Computed values

- Zr2Al (space group I4/mcm), +0.5% biaxial strain in the (001) plane: DFT-PBEsol calculated band gap 0.00 eV [experiment: unstrained Zr2Al (phase not stated): band gap = 0 eV (metallic, no gap)]
- Hf3 S8 Sn1 (space group P-3m1, trigonal): DFT-PBEsol calculated E_g (direct) 1.553 eV
- Ga3Al4P4As3 (space group R3m): DFT-PBE electron effective mass m* 0.12 mₑ
- Mn1 S1 (space group I-4m2, tetragonal), biaxial ε_∥ = -0.75%, (001) plane: PET-OMat-S (machine-learned potential) (remark: doubtful) E_strained − E_unstrained 0.358 meV/atom, ⟨σ_∥⟩ (tension positive) -0.345 GPa
- AlGaP2 (space group P3m1), -2% biaxial strain in the (0001) plane: PET-MAD-S 1.6 (machine-learned potential) E_strained − E_unstrained 10.07 meV/atom, ⟨σ_∥⟩ (tension positive) -4.080 GPa
- CoAuCuIn (space group F-43m), -3.6% biaxial strain in the (110) plane, other dimensions held: DFT (LDA) nearest-neighbor distance averaged over all atoms 2.529 angstrom, shortest center-to-vertex distance in the In coordination polyhedron 2.527 angstrom, longest center-to-vertex distance in the In coordination polyhedron 2.600 angstrom
- Al2 Ga2 Pd7 (space group P-6m2, hexagonal): MACE-MPA-0 (machine-learned potential) shear modulus (VRH average) 16.61 GPa, VRH Young's modulus 47.79 GPa, elastic stiffness coefficient c11 189.0 GPa, elastic stiffness coefficient c12 151.9 GPa, elastic stiffness coefficient c13 75.67 GPa, elastic stiffness coefficient c33 198.4 GPa
- ordered NiSe₀.₅Te₀.₅, freestanding sheet: optB88-vdW (remark: doubtful) WF 5.23 eV
- K1 La1 O6 Sn2 (space group P4/mmm, tetragonal), biaxial ε_∥ = -1%, (110) plane: PBEsol+SOC E_strained − E_unstrained 2.610 meV/atom, ⟨σ_∥⟩ (tension positive) -3.172 GPa
- ordered InGa₀.₅Al₀.₅Se₃ (space group Cm, monoclinic): DFT (LDA) volume 23.5 Å^3/atom
- Al1 Bi2 Fe1 O6 (space group C2/m, monoclinic): SCAN (remark: doubtful) highest spin magnetic moment among all atomic sites 2.342 μB
- open-framework Si (Si24): RPBE energy per atom referenced to the Ia-3 structure -92.53 meV/atom
- ordered Ta₀.₂₅Nb₀.₇₅Bi (space group Pmm2, orthorhombic), uniaxial strain ε = -1% along [001]: DFT-PBE DOS within ~0.2 eV of E_F 0.300 states/eV per atom, E_strained − E_unstrained 0.619 meV/atom, uniaxial tensile stress (negative in compression) -0.828 GPa
- GeSiO4 (space group Cmmm): PW91 calculated E_g (direct) 3.058 eV
- Cs5 Fe2 O5 Rb1 (space group Cm, monoclinic): PBE+U enthalpy of formation -1.43 eV/atom
- Mo1 Nb1 P4 Ta2 (space group P3m1, trigonal), biaxial ε_∥ = +1.5%, (0001) plane: PET-OMAD-S (machine-learned potential) volume 15.4 Å^3/atom